Simulation summary

crystal  symmetry  theory  result
tetragonal ordered Ba₀.₅Sr₀.₅Te  P4/mmm  r²SCAN+rVV10 shifted to the HSE06 gap  refractive index at 589 nm (across c) 2.53; refractive index at 589 nm (along c) 2.52
orthorhombic YAgS₂  Imma  r²SCAN shifted to the HSE06 gap  refractive index at 589 nm (along a) 2.73; refractive index at 589 nm (along b) 2.79; refractive index at 589 nm (along c) 2.62
monoclinic Rb₃K₂NpS₆  C2/m  r²SCAN shifted to the HSE06 gap + SOC  refractive index at 589 nm (along b) 2.27; refractive index at 589 nm (at 34° from a) 2.29; refractive index at 589 nm (at 53° from c) 2.30
Be2MnCl6  C2/c  r²SCAN+U shifted to the HSE06 gap  refractive index at 589 nm (along b) 1.70; refractive index at 589 nm (at 42° from c) 1.70; refractive index at 589 nm (at 18° from a) 1.71
monoclinic CsRb₂KV₂O₇  C2/m  r²SCAN shifted to the HSE06 gap  refractive index at 589 nm (at 43° from c) 1.73; refractive index at 589 nm (along b) 1.82; refractive index at 589 nm (at 30° from a) 1.83
monoclinic Li₂V₂O₅F₂  Cc  r²SCAN shifted to the HSE06 gap  refractive index at 589 nm (at 59° from a) 2.11; refractive index at 589 nm (along b) 2.19; refractive index at 589 nm (at 27° from c) 2.35
C6H6I2N2O  P-1  r²SCAN+rVV10 shifted to the HSE06 gap  refractive index at 589 nm (at 40° from b) 1.69; refractive index at 589 nm (at 46° from a) 1.97; refractive index at 589 nm (at 37° from c) 2.81
monoclinic BaAuSbTe₃  P2₁/m  r²SCAN+rVV10 shifted to the HSE06 gap  refractive index at 589 nm (at 11° from a) 4.49; refractive index at 589 nm (along b) 4.83; refractive index at 589 nm (at 24° from c) 5.54
monoclinic Na₃Sc₂PuTe₆  C2/m  r²SCAN+rVV10 shifted to the HSE06 gap  refractive index at 589 nm (nearly perpendicular to the ab plane) 2.82; refractive index at 589 nm (at 21° from a) 3.42; refractive index at 589 nm (at 21° from b) 3.48
tetragonal Ba₆Fe₈S₁₅  I4/m  r²SCAN shifted to the HSE06 gap  refractive index at 589 nm (across c) 2.23; refractive index at 589 nm (along c) 5.03
YCrUO6  P-31c  r²SCAN+U shifted to the HSE06 gap  refractive index at 589 nm (across c) 2.23; refractive index at 589 nm (along c) 2.04
NaIBr3  P-1  r²SCAN+rVV10 shifted to the HSE06 gap  refractive index at 589 nm (at 19° from c) 1.73; refractive index at 589 nm (at 28° from b) 3.05; refractive index at 589 nm (at 46° from a) 3.19